Simulation summary

formula, space group, theory, remark, formation enthalpy [eV per atom]
titanium palladium silicide TiPdSi, "P4/nmm, tetragonal", DFT-HSE06, doubtful: it includes the strain energy of another functional's geometry, -0.53
MgAg2SnSe4, I-42m, DFT-PBEsol, -, -0.44
indium gallium aluminum antimonide InGa₄Al₂Sb₇, "R3m, rhombohedral", MACE-MPA-0 (machine-learned potential), -, -0.15
HfPtSe₂Te₂, "P-3m1, trigonal", vdW-DF-cx, doubtful: it includes the strain energy of another functional's geometry, -0.56
beryllium cadmium mercury selenide BeCdHgSe₃, "Cm, monoclinic", MACE-MPA-0 (machine-learned potential), -, -0.50
VNiSb, P63/mmc, SevenNet-0 (machine-learned potential), -, -0.03
ordered Ti₁.₅Hf₁.₅C₂, "P3m1, trigonal", DFT-HSE06, -, -0.81
potassium neptunium telluride KNp₂Te₆, "Immm, orthorhombic", SevenNet-l3i5 (machine-learned potential), -, -0.62